Relaxed structures from a DFT study of AlFI2 adsorbed on Al-terminated D023-ZrAl3(110)

They can include metastable forms and reference structures, such as a clean host or a free molecule. Learned potentials proposed many of the starting structures, and made any amorphous part.

A slab (Al67FI2Zr18), relaxed in rev-vdW-DF2 with the first 48 atoms held:
88
Lattice="12.1265 0 0 -0.2084 12.1247 0 0 0 25" pbc="T T F"
Al 6.063 0 6
Al 0.993 1.01 6
Al 8.05 2.021 6
Al 2.979 3.031 6
Al 10.036 4.042 6
Al 4.966 5.052 6
Al -0.104 6.062 6
Al 6.952 7.073 6
Al 1.882 8.083 6
Al 8.938 9.094 6
Al 3.869 10.104 6
Al 10.925 11.114 6
Al 3.529 0.505 7.417
Zr 10.662 1.439 7.417
Zr 5.437 2.602 7.417
Al 0.444 3.537 7.417
Al 7.502 4.546 7.417
Zr 2.508 5.481 7.417
Zr 9.41 6.644 7.417
Al 4.416 7.579 7.417
Al 11.474 8.588 7.417
Zr 6.481 9.523 7.417
Zr 1.256 10.685 7.417
Al 8.389 11.62 7.417
Al 6.063 0 8.834
Al 0.993 1.01 8.834
Al 8.05 2.021 8.834
Al 2.979 3.031 8.834
Al 10.036 4.042 8.834
Al 4.966 5.052 8.834
Al -0.104 6.062 8.834
Al 6.952 7.073 8.834
Al 1.882 8.083 8.834
Al 8.938 9.094 8.834
Al 3.869 10.104 8.834
Al 10.925 11.114 8.834
Zr 3.451 0.581 10.25
Al 10.584 1.516 10.25
Al 5.515 2.525 10.25
Zr 0.522 3.46 10.25
Zr 7.423 4.623 10.25
Al 2.43 5.558 10.25
Al 9.488 6.567 10.25
Zr 4.495 7.502 10.25
Zr 11.396 8.665 10.25
Al 6.403 9.599 10.25
Al 1.334 10.608 10.25
Zr 8.467 11.543 10.25
Al 6.066 0.001 11.61
Al 8.05 2.016 11.588
Al 10.028 4.047 11.571
Al -0.102 6.066 11.586
Al 1.88 8.078 11.582
Al 3.87 10.102 11.573
Al 0.991 1.012 11.694
Al 2.97 3.016 11.704
Al 4.983 5.066 11.717
Al 6.94 7.061 11.718
Al 8.949 9.113 11.724
Al 10.903 11.1 11.722
Zr 10.646 1.458 13.048
Zr 9.425 6.649 13.043
Zr 1.256 10.666 13.04
Zr 5.456 2.591 13.061
Zr 2.519 5.468 13.06
Zr 6.464 9.526 13.054
Al 7.465 4.613 13.34
Al 3.46 0.561 13.366
Al 0.522 3.459 13.436
Al 4.481 7.51 13.395
Al 11.407 8.656 13.426
Al 8.404 11.604 13.448
Al 10.062 4.069 14.216
Al -0.094 6.063 14.239
Al 1.877 8.061 14.235
Al 3.843 10.052 14.213
Al 8.087 2.093 14.318
Al 5.798 12.025 14.351
Al 0.978 0.981 14.485
Al 4.976 5.07 14.532
Al 6.948 7.051 14.539
Al 8.937 9.119 14.544
Al 10.897 11.113 14.541
Al 2.983 3.059 14.623
Al 5.548 2.219 15.835
F 5.688 0.395 16.146
I 7.741 2.767 17.222
I 3.398 2.68 17.415

A slab (Al67FI2Zr18), relaxed in rev-vdW-DF2 with the first 48 atoms held:
88
Lattice="12.1265 0 0 -0.2084 12.1247 0 0 0 25" pbc="T T F"
Al 6.063 0 6
Al 0.993 1.01 6
Al 8.05 2.021 6
Al 2.979 3.031 6
Al 10.036 4.042 6
Al 4.966 5.052 6
Al -0.104 6.062 6
Al 6.952 7.073 6
Al 1.882 8.083 6
Al 8.938 9.094 6
Al 3.869 10.104 6
Al 10.925 11.114 6
Al 3.529 0.505 7.417
Zr 10.662 1.439 7.417
Zr 5.437 2.602 7.417
Al 0.444 3.537 7.417
Al 7.502 4.546 7.417
Zr 2.508 5.481 7.417
Zr 9.41 6.644 7.417
Al 4.416 7.579 7.417
Al 11.474 8.588 7.417
Zr 6.481 9.523 7.417
Zr 1.256 10.685 7.417
Al 8.389 11.62 7.417
Al 6.063 0 8.834
Al 0.993 1.01 8.834
Al 8.05 2.021 8.834
Al 2.979 3.031 8.834
Al 10.036 4.042 8.834
Al 4.966 5.052 8.834
Al -0.104 6.062 8.834
Al 6.952 7.073 8.834
Al 1.882 8.083 8.834
Al 8.938 9.094 8.834
Al 3.869 10.104 8.834
Al 10.925 11.114 8.834
Zr 3.451 0.581 10.25
Al 10.584 1.516 10.25
Al 5.515 2.525 10.25
Zr 0.522 3.46 10.25
Zr 7.423 4.623 10.25
Al 2.43 5.558 10.25
Al 9.488 6.567 10.25
Zr 4.495 7.502 10.25
Zr 11.396 8.665 10.25
Al 6.403 9.599 10.25
Al 1.334 10.608 10.25
Zr 8.467 11.543 10.25
Al 8.05 2.015 11.589
Al 10.037 4.044 11.586
Al 12.018 6.059 11.586
Al 1.884 8.083 11.579
Al 3.87 10.112 11.599
Al 5.848 12.123 11.568
Al 1.016 1.027 11.724
Al 2.962 3.011 11.724
Al 4.966 5.05 11.698
Al 6.935 7.058 11.717
Al 8.95 9.102 11.698
Al 10.931 11.117 11.683
Zr 10.662 1.462 13.037
Zr 5.448 2.58 13.046
Zr 2.487 5.484 13.041
Zr 1.275 10.669 13.044
Zr 9.401 6.648 13.07
Zr 6.477 9.537 13.066
Al 8.49 11.552 13.34
Al 3.494 0.533 13.424
Al 0.509 3.473 13.417
Al 7.432 4.596 13.436
Al 4.479 7.508 13.375
Al 11.409 8.659 13.42
Al 6.111 0.015 14.211
Al 8.063 2.019 14.242
Al 10.037 4.05 14.242
Al 12.01 6.065 14.24
Al 1.869 8.07 14.224
Al 3.841 10.084 14.335
Al 1.02 1.018 14.544
Al 2.969 3.006 14.542
Al 4.939 5.028 14.481
Al 10.95 11.148 14.466
Al 6.963 7.009 14.615
Al 8.967 9.092 14.564
Al 6.395 9.402 15.863
F 6.491 7.609 16.349
I 8.622 9.973 17.305
I 4.276 10.16 17.257

A slab (Al67FI2Zr18), relaxed in rev-vdW-DF2 with the first 48 atoms held:
88
Lattice="12.1265 0 0 -0.2084 12.1247 0 0 0 25" pbc="T T F"
Al 6.063 0 6
Al 0.993 1.01 6
Al 8.05 2.021 6
Al 2.979 3.031 6
Al 10.036 4.042 6
Al 4.966 5.052 6
Al -0.104 6.062 6
Al 6.952 7.073 6
Al 1.882 8.083 6
Al 8.938 9.094 6
Al 3.869 10.104 6
Al 10.925 11.114 6
Al 3.529 0.505 7.417
Zr 10.662 1.439 7.417
Zr 5.437 2.602 7.417
Al 0.444 3.537 7.417
Al 7.502 4.546 7.417
Zr 2.508 5.481 7.417
Zr 9.41 6.644 7.417
Al 4.416 7.579 7.417
Al 11.474 8.588 7.417
Zr 6.481 9.523 7.417
Zr 1.256 10.685 7.417
Al 8.389 11.62 7.417
Al 6.063 0 8.834
Al 0.993 1.01 8.834
Al 8.05 2.021 8.834
Al 2.979 3.031 8.834
Al 10.036 4.042 8.834
Al 4.966 5.052 8.834
Al -0.104 6.062 8.834
Al 6.952 7.073 8.834
Al 1.882 8.083 8.834
Al 8.938 9.094 8.834
Al 3.869 10.104 8.834
Al 10.925 11.114 8.834
Zr 3.451 0.581 10.25
Al 10.584 1.516 10.25
Al 5.515 2.525 10.25
Zr 0.522 3.46 10.25
Zr 7.423 4.623 10.25
Al 2.43 5.558 10.25
Al 9.488 6.567 10.25
Zr 4.495 7.502 10.25
Zr 11.396 8.665 10.25
Al 6.403 9.599 10.25
Al 1.334 10.608 10.25
Zr 8.467 11.543 10.25
Al 6.069 0 11.589
Al 8.05 2.028 11.567
Al 10.028 4.04 11.598
Al -0.104 6.061 11.58
Al 1.886 8.088 11.586
Al 3.866 10.102 11.587
Al 1.007 1.028 11.717
Al 2.982 3.031 11.698
Al 4.986 5.07 11.724
Al 6.936 7.049 11.723
Al 8.936 9.088 11.684
Al 10.917 11.103 11.698
Zr 5.46 2.592 13.046
Zr 2.505 5.503 13.041
Zr 9.426 6.626 13.044
Zr 6.458 9.522 13.037
Zr 10.648 1.444 13.067
Zr 1.253 10.695 13.07
Al 8.459 11.521 13.34
Al 3.479 0.573 13.438
Al 0.515 3.477 13.377
Al 7.473 4.582 13.424
Al 4.481 7.515 13.417
Al 11.402 8.652 13.42
Al 8.035 1.974 14.211
Al -0.091 6.077 14.225
Al 1.88 8.096 14.241
Al 3.86 10.103 14.242
Al 5.858 12.111 14.242
Al 10.055 4.07 14.335
Al 3.004 3.06 14.482
Al 4.992 5.064 14.542
Al 6.947 7.047 14.544
Al 8.907 9.069 14.466
Al 1.059 1.004 14.614
Al 10.928 11.088 14.562
Al 10.783 1.529 15.864
F 0.449 1.463 16.352
I 9.98 3.632 17.257
I 10.04 11.417 17.303
